Calculated properties

Ba2TlInBr5Cl (P1)
functional: r²SCAN
volume: 42.0 Å³/atom

MoWIrCu (F222)
functional: HISS
volume: 14.0 Å³/atom